Calculated properties

Compound & Symmetry & System & Theory & Remark & Formation energy relative to that of off-center N on Si's site, at the 4c Si site whose nearest neighbor is Si at 2.58 Å [eV] & Relative formation energy of N (most stable site = 0) under extreme Hf-rich conditions, at which a native defect forms at no energy cost [eV] & Relative formation energy of N (most stable site = 0) under extreme Si-rich conditions, at which a native defect forms at no energy cost [eV] & E$_{f}$ − E$_{f}$,min for N sites at mid-range chemical potentials [eV] \\
\hline
hafnium disilicide & Cmcm & vacancy–nitrogen complex (Vac$_\text{Si}$–N$_\text{i}$), vacancy on the 4c Si site whose nearest neighbor is Si at 2.58 Å, in a hole beside the vacant site & DFT (PBEsol) & not checked against measurements & -0.10 & 1.03 & 2.73 & 1.03 \\